Relaxed structures from a DFT study of Cl at the Σ9 (114)[1-10] symmetric tilt grain boundary in bcc W

They can include metastable forms and reference structures, such as a clean host or a free molecule. Learned potentials proposed many of the starting structures, and made any amorphous part.

A periodic cell (ClW135), relaxed in r2SCAN with the first 16 atoms held:
136
Lattice="8.9633 0 0 0 9.507 0 0 0 26.0919" pbc="T T T"
W 3.361 2.418 0.053
W 7.843 2.418 0.053
W 1.12 7.172 0.053
W 5.602 7.172 0.053
W 1.12 4.507 0.353
W 5.602 4.507 0.353
W 3.361 9.26 0.353
W 7.843 9.26 0.353
W 1.12 1.887 1.449
W 5.602 1.887 1.449
W 3.361 6.64 1.449
W 7.843 6.64 1.449
W 1.12 1.801 24.786
W 5.602 1.801 24.786
W 3.361 6.554 24.786
W 7.843 6.554 24.786
W 3.36 4.039 2.115
W 7.842 4.04 2.114
W 1.119 8.793 2.117
W 5.6 8.793 2.116
W 3.359 1.345 2.858
W 7.84 1.345 2.859
W 1.118 6.098 2.858
W 5.6 6.098 2.859
W 1.117 3.477 3.602
W 5.6 3.477 3.602
W 3.359 8.23 3.6
W 7.84 8.23 3.601
W 1.117 0.816 4.359
W 5.599 0.814 4.36
W 3.357 5.568 4.359
W 7.839 5.569 4.361
W 3.358 2.938 5.088
W 7.839 2.939 5.087
W 1.117 7.689 5.09
W 5.598 7.691 5.087
W 3.357 0.3 5.834
W 7.839 0.3 5.835
W 5.599 5.05 5.837
W 1.117 5.052 5.835
W 1.116 2.413 6.589
W 5.599 2.41 6.591
W 3.356 7.162 6.586
W 7.84 7.165 6.588
W 3.352 4.519 7.331
W 7.841 4.52 7.337
W 1.116 9.28 7.325
W 5.598 9.275 7.332
W 3.358 1.888 8.068
W 7.844 1.89 8.066
W 1.113 6.639 8.08
W 5.597 6.636 8.065
W 1.117 4.007 8.812
W 5.598 4.005 8.813
W 3.357 8.756 8.797
W 7.831 8.761 8.806
W 1.107 1.343 9.574
W 5.607 1.347 9.586
W 3.356 6.081 9.571
W 7.837 6.085 9.573
W 3.349 3.481 10.325
W 7.84 3.48 10.34
W 1.095 8.202 10.287
W 5.598 8.219 10.317
W 3.389 0.79 10.964
W 7.825 0.777 11.019
W 5.593 5.528 11.011
W 1.115 5.54 11.083
W 1.115 2.98 11.739
W 5.591 2.962 11.741
W 3.403 7.661 11.696
W 7.812 7.682 11.717
W 3.393 2.352 13.12
W 7.84 2.371 13.11
W 5.6 7.068 13.099
W 1.093 7.173 13.107
Cl 2.206 9.47 13.113
W 5.798 0.216 13.295
W 3.34 4.986 13.308
W 7.886 5.028 13.372
W 1.121 2.906 14.517
W 5.603 2.9 14.491
W 3.405 7.636 14.525
W 7.828 7.631 14.517
W 1.13 5.482 15.116
W 7.851 0.734 15.197
W 5.6 5.478 15.186
W 3.395 0.75 15.256
W 3.362 3.419 15.93
W 7.853 3.417 15.92
W 5.609 8.162 15.924
W 1.112 8.158 15.952
W 5.624 1.281 16.646
W 1.117 1.281 16.679
W 3.366 6.027 16.652
W 7.849 6.026 16.655
W 1.127 3.943 17.43
W 5.608 3.941 17.42
W 3.369 8.694 17.44
W 7.842 8.693 17.434
W 1.125 6.569 18.141
W 3.369 1.82 18.164
W 7.853 1.822 18.167
W 5.605 6.567 18.154
W 3.362 4.456 18.904
W 7.848 4.457 18.901
W 1.125 9.211 18.91
W 5.608 9.209 18.9
W 5.607 2.342 19.648
W 1.123 2.345 19.654
W 3.364 7.093 19.651
W 7.846 7.095 19.651
W 3.364 0.233 20.404
W 7.846 0.233 20.405
W 1.124 4.984 20.4
W 5.606 4.983 20.397
W 3.366 2.863 21.136
W 7.844 2.864 21.138
W 1.123 7.612 21.133
W 5.604 7.616 21.133
W 1.123 0.741 21.875
W 5.605 0.739 21.873
W 3.365 5.494 21.873
W 7.844 5.493 21.873
W 1.122 3.403 22.639
W 5.604 3.4 22.637
W 3.363 8.154 22.639
W 7.845 8.154 22.639
W 3.362 1.265 23.406
W 7.843 1.265 23.406
W 1.122 6.02 23.401
W 5.603 6.019 23.401
W 3.363 3.977 24.075
W 7.846 3.977 24.075
W 1.123 8.728 24.073
W 5.603 8.729 24.074

A slab (ClW136), relaxed in r2SCAN with the first 16 atoms held:
137
Lattice="8.9633 0 0 0 9.507 0 0 0 37.62" pbc="T T F"
W 1.118 1.803 18.178
W 5.6 1.803 18.178
W 3.359 6.556 18.178
W 7.84 6.556 18.178
W 3.359 2.422 19.539
W 7.84 2.422 19.539
W 1.118 7.175 19.539
W 5.6 7.175 19.539
W 1.118 4.515 19.801
W 5.6 4.515 19.801
W 3.359 9.269 19.801
W 7.84 9.269 19.801
W 1.118 1.886 20.932
W 5.6 1.886 20.932
W 3.359 6.64 20.932
W 7.84 6.64 20.932
W 3.35 2.369 6.505
W 7.832 2.369 6.505
W 1.11 7.122 6.505
W 5.591 7.122 6.505
W 1.113 0.128 7.159
W 5.594 0.128 7.159
W 3.353 4.882 7.159
W 7.835 4.882 7.159
W 1.114 2.858 7.776
W 5.596 2.858 7.776
W 3.355 7.611 7.776
W 7.836 7.611 7.776
W 3.354 0.754 8.511
W 7.836 0.754 8.511
W 1.114 5.508 8.511
W 5.595 5.508 8.511
W 3.356 3.424 9.323
W 7.838 3.424 9.323
W 1.115 8.178 9.322
W 5.597 8.178 9.322
W 1.114 1.3 10.057
W 5.596 1.3 10.057
W 3.355 6.054 10.057
W 7.836 6.054 10.057
W 1.115 3.927 10.799
W 5.597 3.927 10.799
W 3.356 8.681 10.799
W 7.837 8.681 10.799
W 3.355 1.804 11.534
W 7.837 1.804 11.534
W 1.114 6.558 11.534
W 5.596 6.558 11.534
W 3.356 4.452 12.291
W 7.838 4.452 12.291
W 1.115 9.206 12.291
W 5.597 9.206 12.291
W 1.116 2.344 13.045
W 5.598 2.344 13.045
W 3.357 7.098 13.045
W 7.839 7.098 13.045
W 3.358 0.229 13.773
W 7.839 0.229 13.774
W 1.117 4.983 13.773
W 5.598 4.983 13.773
W 3.357 2.862 14.521
W 7.839 2.863 14.521
W 1.116 7.616 14.521
W 5.598 7.616 14.521
W 1.116 0.737 15.263
W 5.597 0.737 15.263
W 3.357 5.491 15.262
W 7.838 5.491 15.263
W 1.116 3.4 16.029
W 5.598 3.4 16.029
W 3.357 8.154 16.029
W 7.839 8.154 16.029
W 3.357 1.265 16.787
W 7.839 1.265 16.787
W 1.116 6.018 16.786
W 5.598 6.018 16.786
W 3.359 3.977 17.466
W 7.84 3.977 17.466
W 1.118 8.73 17.467
W 5.6 8.73 17.467
W 3.359 4.044 21.599
W 7.841 4.044 21.601
W 1.118 8.798 21.602
W 5.6 8.798 21.602
W 3.358 1.35 22.345
W 7.84 1.349 22.343
W 1.118 6.102 22.343
W 5.598 6.102 22.343
W 1.117 3.484 23.083
W 5.599 3.484 23.084
W 3.358 8.238 23.085
W 7.84 8.237 23.084
W 7.84 5.577 23.849
W 1.117 0.823 23.851
W 5.6 0.822 23.851
W 3.359 5.577 23.85
W 3.359 2.945 24.572
W 7.84 2.946 24.573
W 1.118 7.7 24.575
W 5.599 7.7 24.575
W 3.358 0.307 25.324
W 7.839 0.306 25.319
W 1.118 5.059 25.319
W 5.598 5.059 25.319
W 1.117 2.417 26.072
W 5.597 2.418 26.072
W 3.357 7.175 26.072
W 7.839 7.173 26.073
W 3.358 4.54 26.821
W 7.839 4.537 26.82
W 1.122 9.29 26.826
W 5.593 9.29 26.826
W 3.357 1.91 27.565
W 7.839 1.907 27.553
W 1.117 6.666 27.556
W 5.597 6.666 27.556
W 1.112 4.032 28.29
W 5.603 4.032 28.29
W 3.357 8.786 28.304
W 7.839 8.792 28.286
W 1.124 1.362 29.108
W 5.59 1.362 29.107
W 3.357 6.088 29.071
W 7.838 6.118 29.102
W 3.357 3.466 29.842
W 7.839 3.459 29.835
W 1.123 8.206 29.832
W 5.591 8.206 29.831
W 1.153 5.49 30.444
W 5.558 5.489 30.445
W 7.836 0.727 30.454
W 3.355 0.818 30.496
W 1.096 2.989 31.116
W 5.615 2.99 31.115
W 7.835 7.731 31.097
W 3.355 7.788 31.154
Cl 3.357 9.489 32.887

A slab (ClW136), relaxed in r2SCAN with the first 16 atoms held:
137
Lattice="8.9633 0 0 0 9.507 0 0 0 37.62" pbc="T T F"
W 1.118 1.803 18.178
W 5.6 1.803 18.178
W 3.359 6.556 18.178
W 7.84 6.556 18.178
W 3.359 2.422 19.539
W 7.84 2.422 19.539
W 1.118 7.175 19.539
W 5.6 7.175 19.539
W 1.118 4.515 19.801
W 5.6 4.515 19.801
W 3.359 9.269 19.801
W 7.84 9.269 19.801
W 1.118 1.886 20.932
W 5.6 1.886 20.932
W 3.359 6.64 20.932
W 7.84 6.64 20.932
Cl 2.286 0.859 4.806
W 3.273 2.301 6.477
W 7.818 2.397 6.5
W 1.098 7.091 6.508
W 5.595 7.115 6.516
W 1.124 0.145 7.09
W 5.601 0.13 7.168
W 3.353 4.87 7.16
W 7.843 4.895 7.16
W 1.093 2.878 7.81
W 5.593 2.854 7.768
W 3.355 7.596 7.788
W 7.844 7.616 7.778
W 3.349 0.748 8.524
W 7.842 0.754 8.496
W 1.118 5.514 8.52
W 5.595 5.507 8.508
W 3.357 3.421 9.317
W 7.829 3.428 9.33
W 1.117 8.18 9.318
W 5.597 8.18 9.324
W 1.109 1.292 10.05
W 5.594 1.302 10.056
W 3.356 6.057 10.054
W 7.836 6.055 10.059
W 1.115 3.925 10.802
W 5.595 3.925 10.798
W 3.353 8.678 10.805
W 7.839 8.681 10.793
W 3.353 1.803 11.534
W 7.835 1.803 11.532
W 1.113 6.558 11.532
W 5.596 6.558 11.534
W 3.355 4.451 12.291
W 7.836 4.452 12.292
W 1.113 9.205 12.291
W 5.596 9.205 12.29
W 1.113 2.343 13.043
W 5.597 2.343 13.044
W 3.356 7.098 13.044
W 7.838 7.098 13.044
W 3.356 0.229 13.774
W 7.838 0.229 13.773
W 1.116 4.983 13.775
W 5.597 4.982 13.774
W 3.356 2.862 14.521
W 7.838 2.862 14.52
W 1.115 7.616 14.52
W 5.597 7.616 14.521
W 1.114 0.738 15.262
W 5.596 0.738 15.263
W 3.356 5.491 15.263
W 7.838 5.491 15.262
W 1.115 3.4 16.028
W 5.597 3.4 16.028
W 3.356 8.154 16.029
W 7.838 8.154 16.029
W 3.356 1.265 16.787
W 7.838 1.265 16.787
W 1.116 6.018 16.788
W 5.597 6.018 16.786
W 3.358 3.976 17.465
W 7.839 3.977 17.466
W 1.117 8.73 17.467
W 5.598 8.731 17.467
W 3.359 4.044 21.601
W 7.841 4.044 21.601
W 1.118 8.797 21.601
W 5.6 8.797 21.601
W 3.358 1.349 22.343
W 7.84 1.349 22.344
W 1.117 6.102 22.343
W 5.599 6.102 22.344
W 1.117 3.485 23.084
W 5.599 3.485 23.084
W 3.358 8.238 23.084
W 7.84 8.238 23.084
W 1.118 0.825 23.851
W 5.6 0.825 23.851
W 3.359 5.578 23.851
W 7.84 5.578 23.851
W 3.359 2.948 24.574
W 7.84 2.948 24.574
W 1.118 7.702 24.574
W 5.599 7.702 24.574
W 3.358 0.308 25.321
W 7.839 0.308 25.321
W 1.117 5.061 25.321
W 5.599 5.061 25.321
W 1.116 2.42 26.072
W 5.598 2.42 26.072
W 3.357 7.173 26.072
W 7.839 7.173 26.072
W 3.357 4.537 26.822
W 7.839 4.537 26.822
W 1.117 9.29 26.822
W 5.598 9.29 26.822
W 3.357 1.912 27.557
W 7.838 1.912 27.557
W 1.116 6.666 27.557
W 5.598 6.666 27.557
W 1.117 4.037 28.29
W 5.598 4.037 28.291
W 3.358 8.79 28.291
W 7.839 8.79 28.291
W 1.116 1.366 29.101
W 5.598 1.366 29.102
W 3.357 6.12 29.101
W 7.838 6.12 29.102
W 3.357 3.467 29.841
W 7.839 3.467 29.841
W 1.116 8.221 29.841
W 5.598 8.221 29.841
W 3.355 0.738 30.454
W 7.836 0.738 30.454
W 1.114 5.492 30.454
W 5.596 5.492 30.454
W 1.114 2.982 31.11
W 5.596 2.982 31.11
W 3.355 7.735 31.11
W 7.836 7.735 31.11

A slab (ClW136), relaxed in r2SCAN with the first 16 atoms held:
137
Lattice="8.9633 0 0 0 9.507 0 0 0 37.62" pbc="T T F"
W 1.118 1.803 18.178
W 5.6 1.803 18.178
W 3.359 6.556 18.178
W 7.84 6.556 18.178
W 3.359 2.422 19.539
W 7.84 2.422 19.539
W 1.118 7.175 19.539
W 5.6 7.175 19.539
W 1.118 4.515 19.801
W 5.6 4.515 19.801
W 3.359 9.269 19.801
W 7.84 9.269 19.801
W 1.118 1.886 20.932
W 5.6 1.886 20.932
W 3.359 6.64 20.932
W 7.84 6.64 20.932
Cl 1.114 6.656 4.166
W 1.108 7.146 6.395
W 3.358 2.355 6.51
W 7.823 2.353 6.511
W 5.589 7.148 6.5
W 1.111 0.135 7.173
W 5.594 0.132 7.164
W 3.353 4.871 7.173
W 7.836 4.872 7.172
W 1.114 2.849 7.78
W 5.595 2.851 7.782
W 3.354 7.612 7.771
W 7.835 7.612 7.77
W 3.353 0.757 8.516
W 7.837 0.757 8.515
W 1.113 5.506 8.505
W 5.595 5.512 8.504
W 3.354 3.427 9.321
W 7.837 3.427 9.321
W 1.114 8.171 9.317
W 5.596 8.181 9.33
W 1.113 1.306 10.059
W 5.595 1.303 10.062
W 3.351 6.058 10.054
W 7.838 6.058 10.054
W 1.114 3.932 10.8
W 5.596 3.93 10.799
W 3.354 8.68 10.799
W 7.837 8.68 10.799
W 3.354 1.805 11.538
W 7.836 1.805 11.538
W 1.114 6.559 11.534
W 5.595 6.558 11.533
W 3.355 4.453 12.29
W 7.837 4.453 12.29
W 1.115 9.205 12.29
W 5.596 9.206 12.293
W 1.116 2.345 13.047
W 5.597 2.345 13.046
W 3.357 7.098 13.045
W 7.838 7.098 13.045
W 3.357 0.229 13.774
W 7.839 0.23 13.774
W 1.116 4.984 13.773
W 5.598 4.984 13.773
W 3.357 2.864 14.523
W 7.838 2.864 14.523
W 1.116 7.617 14.521
W 5.597 7.617 14.521
W 1.115 0.738 15.262
W 5.597 0.738 15.263
W 3.356 5.492 15.262
W 7.838 5.492 15.262
W 1.116 3.402 16.03
W 5.597 3.402 16.029
W 3.357 8.155 16.029
W 7.838 8.155 16.029
W 3.357 1.265 16.786
W 7.839 1.265 16.786
W 1.116 6.019 16.786
W 5.597 6.019 16.786
W 3.358 3.978 17.468
W 7.84 3.978 17.467
W 1.117 8.731 17.468
W 5.599 8.731 17.467
W 3.359 4.044 21.601
W 7.841 4.044 21.601
W 1.118 8.798 21.601
W 5.6 8.798 21.601
W 3.358 1.349 22.343
W 7.84 1.349 22.344
W 1.117 6.103 22.343
W 5.599 6.103 22.344
W 1.117 3.485 23.084
W 5.599 3.485 23.084
W 3.358 8.238 23.084
W 7.84 8.238 23.084
W 1.118 0.825 23.851
W 5.6 0.825 23.851
W 3.359 5.578 23.851
W 7.84 5.578 23.851
W 3.359 2.948 24.574
W 7.84 2.948 24.574
W 1.118 7.702 24.574
W 5.599 7.702 24.574
W 3.358 0.308 25.321
W 7.839 0.308 25.321
W 1.117 5.062 25.321
W 5.599 5.062 25.321
W 1.116 2.42 26.072
W 5.598 2.42 26.072
W 3.357 7.173 26.072
W 7.839 7.173 26.072
W 3.357 4.537 26.822
W 7.839 4.537 26.822
W 1.117 9.29 26.822
W 5.598 9.29 26.822
W 3.357 1.912 27.557
W 7.838 1.912 27.557
W 1.116 6.666 27.557
W 5.598 6.666 27.557
W 1.117 4.037 28.291
W 5.598 4.037 28.291
W 3.358 8.79 28.291
W 7.839 8.79 28.291
W 1.116 1.366 29.102
W 5.598 1.366 29.102
W 3.357 6.12 29.102
W 7.838 6.12 29.102
W 3.357 3.467 29.841
W 7.839 3.467 29.841
W 1.117 8.221 29.841
W 5.598 8.221 29.841
W 3.355 0.738 30.454
W 7.837 0.738 30.454
W 1.114 5.492 30.454
W 5.596 5.492 30.454
W 1.114 2.982 31.11
W 5.596 2.982 31.11
W 3.355 7.735 31.11
W 7.836 7.735 31.11
